Simulation summary

HSE06 on r2SCAN geometries predicts that an O atom (neighbours Zn at 1.93 Å (which has 5 O), Zn at 1.97 Å (4 O), In at 2.13 Å (5 O), In at 2.17 Å (6 O); 2.39 Å from the defect) at interstitial H (charge 0; as H on metal; nearest metals Zn at 1.7 Å, In at 1.9 Å, In at 2.8 Å, Zn at 2.9 Å and Zn at 3.0 Å) in amorphous InGaZnO_x (In/Ga/Zn molar ratio 3/1/2) (remark: a learned potential made the glass; the structure isn't a minimum in HSE06; this form is never the stable one in HSE06) has a s-projected atomic spin population (PAW sphere) of 0.004 electrons and an α minus β p-electron population in the atom's PAW sphere of 0.127 electrons.

LDA predicts that anatase-phase TiO₂ with 1 Pb substituted for Ti and 1 O atom removed in a cell of 12 formula units (lowest arrangement found, stress-free, space group P1, the ideal anatase cell's axes a ≤ b) (remark: the same calculation in r2SCAN+rVV10 missed its lab check; the anatase cell is partly reconstructed) has a soft TO mode frequency for E ∥ a of 263 1/cm, a soft-mode frequency along the b axis of 266 1/cm, a soft-mode frequency ω_s in the c direction of 272 1/cm, a Δε_soft/ε_ion along a of 0.19, a soft-mode fraction of the ionic dielectric constant along b of 0.23 and a fraction of the c-axis ionic permittivity due to the soft mode of 0.12.

r2SCAN+rVV10//rev-vdW-DF2 predicts that the reaction CF3C(O)CHC(CF)O* → CC(O)CHC(CF3)O* + F* on Ru(0001) (remark: the same calculation in rev-vdW-DF2 missed its lab check) has an E_a from the adsorbed reactant of 0.49 eV.

r2SCAN predicts that molecular O₂ at an interstitial site in a-In-Ga-O (In:Ga atomic ratio 1:1) (mean over sites beside voids, Fermi level at the conduction band minimum, against O2 gas) (remark: a learned potential made the glass; not checked against measurements, and a related check on crystals missed; without dispersion) has an E_f (q = 0) of 0.80 eV, an E_f (q = -1) of 0.34 eV and an E_f (q = -2) of 0.00 eV.

HSE06-D3(BJ)//r2SCAN+rVV10 gives MoF6 adsorbed on a full inhibitor layer of acetic acid (bound by AcOH + OH* → C2H3O2* + H2O; 5.4 per nm²), less one molecule per cell, on amorphous Al2O3 with 7.2 OH per nm² (1.11 nm² cell) (remark: not checked against measurements; one patch of a glass that a learned potential made; the reference layer relaxed to a lower form; the slab has a lower form) an adsorption energy of the intact molecule, negative when bound of -0.54 eV.

ωB97M-V//ωB97X-D3(BJ) predicts that gaseous Pt(O2CH) (name: (formato)platinum) (remark: not checked against measurements; spin-contaminated; lacks the spin-orbit correction) has an IE_v of 9.21 eV.

HSE06 gives O-site P (P_O) in quartz (silica) (P3₂21) (charge +1, spin 1, about C1 symmetry, nucleus: P with 2 Si at 2.21 to 2.23 Å, part of the defect and with the most spin) (remark: the ground state is unsure; the isotropic part lacks core polarization) an eigenvalue of A(³¹P) closest to zero of 170 MHz, a ³¹P principal hyperfine coupling constant (intermediate in magnitude) of 574 MHz and a largest-magnitude principal value of the ³¹P hyperfine tensor of 645 MHz.

r2SCAN predicts that interstitial O in bixbyite In2O3 (Ia-3) (charge 0) (remark: such values missed their lab check) has an initial-state O 1s core-level shift ΔE_B with respect to the perfect crystal for the atom at 0.0 Å from the defect centre of 1.16 eV, an initial-state O 1s core-level shift ΔE_B with respect to the perfect crystal for the atom at 1.5 Å from the defect centre of 1.73 eV, an initial-state O 1s core-level shift ΔE_B with respect to the perfect crystal for the atom at 2.7 Å from the defect centre of -0.12 eV, an initial-state ΔE_B(O 1s) w.r.t. perfect crystal (avg. of 2 atoms at r = 2.8 Å from defect center, lower-valued of 2 site types at this r) of -0.05 eV, an initial-state O 1s core-level binding energy shift relative to the pristine crystal for an atom 2.8 Å from the defect center (higher value of 2 inequivalent site types at that distance) of 0.04 eV and an oxygen 1s initial-state core-level shift (CLS) in binding energy with respect to the pristine crystal, for the one atom with the lower value among 2 inequivalent types 2.9 Å from the center of the defect of -0.11 eV.